Simulation summary

tetragonal Hf<sub>5</sub>Se<sub>4</sub> (space group I4/m)
functional: DFT-HSE06
remark: doubtful
N(E) within ~0.2 eV of E<sub>F</sub>: 0.269 states/eV per atom

rhombohedral GaBPAs (space group R3m)
functional: WC
N(E) within ~0.2 eV of E<sub>F</sub>: 0.051 states/eV per atom

trigonal TaWMo<sub>2</sub>C<sub>4</sub> (space group P3m1), biaxially strained by +1% in the (0001) plane
functional: DFT (LDA)
N(E) within ~0.2 eV of E<sub>F</sub>: 0.348 states/eV per atom

hexagonal Pd<sub>2</sub>Cd (space group P6<sub>3</sub>/mmc)
functional: AM05
N(E) within ~0.2 eV of E<sub>F</sub>: 0.346 states/eV per atom

trigonal Zr<sub>2</sub>N<sub>2</sub>Te (space group P-3m1), uniaxially strained by +0.75% along [11-20]
functional: DFT-HSE06
N(E) within ~0.2 eV of E<sub>F</sub>: 0.070 states/eV per atom

tetragonal Pt<sub>4</sub>Cd<sub>3</sub>Al (space group I4/mmm)
functional: DFT-PBEsol
N(E) within ~0.2 eV of E<sub>F</sub>: 0.221 states/eV per atom
VRH shear modulus G: 62.63 GPa
Hill Young's modulus E<sub>H</sub>: 168.1 GPa
single-crystal elastic constant C11: 234.8 GPa
single-crystal elastic constant C12: 146.5 GPa
single-crystal elastic constant C13: 146.8 GPa

rhombohedral Fe<sub>4</sub>NiGa<sub>2</sub> (space group R-3m), biaxially strained by +1.5% in the (0001) plane
functional: DFT-r2SCAN
N(E) within ~0.2 eV of E<sub>F</sub>: 0.500 states/eV per atom
spin polarization near E<sub>F</sub>: -27.25 %
largest local spin magnetic moment μ<sub>spin</sub>: 2.657 Bohr magnetons
total energy per atom referenced to zero strain: 5.733 meV atom⁻¹
average of the two in-plane principal stresses (tension taken as positive): 5.021 GPa

rhombohedral Sn<sub>5</sub>C<sub>4</sub>O (space group R-3m)
functional: OFR2
N(E) within ~0.2 eV of E<sub>F</sub>: 0.195 states/eV per atom

cubic LaAgO<sub>3</sub> (space group Pm-3m)
functional: vdW-DF-cx
N(E) within ~0.2 eV of E<sub>F</sub>: 0.178 states/eV per atom

rhombohedral Mn<sub>2</sub>MoN (space group R-3m)
functional: DFT-HSE06
remark: not the ground state
N(E) within ~0.2 eV of E<sub>F</sub>: 0.469 states/eV per atom
spin polarization near E<sub>F</sub>: -15.58 %
largest local spin magnetic moment μ<sub>spin</sub>: 2.831 Bohr magnetons

Ti2Ir2Co2CdGa (space group P-4m2)
functional: OFR2
N(E) within ~0.2 eV of E<sub>F</sub>: 0.401 states/eV per atom

orthorhombic Y<sub>2</sub>Sc<sub>2</sub>BiTe<sub>3</sub> (space group Cmmm)
functional: DFT-HSE06
N(E) within ~0.2 eV of E<sub>F</sub>: 0.489 states/eV per atom